Computed values

* Cd3MnTe4 [I-42m], temperature: 300: DFT-PBEsol share of the heat-carrying phonons' scattering that is by four-phonon collisions at 300 K by the Boltzmann equation in PBEsol 32.3 %, free path beyond which half of the heat is carried at 300 K by the Boltzmann equation in PBEsol 192.0 nm
* CoFe2Sn3 [Cmmm]: DFT (r2SCAN) calculated band gap 0.00 eV
* hexagonal H3O3Sm: the Bethe-Salpeter equation (on r²SCAN's bands) binding energy of the lowest singlet exciton by the Bethe-Salpeter equation 0.656 eV, best-polarised oscillator strength of the first bright exciton 3.7 per nm³, total oscillator strength of the first bright exciton 1.22 per nm³, separation of the lowest singlet from the first that isn't dark 0.000 meV, height of the first bright exciton above the lowest singlet 0.000 meV
* F6HgNa2 [Pnnm], (100) surface plane: DFT (r2SCAN) surface energy 0.18 J/m²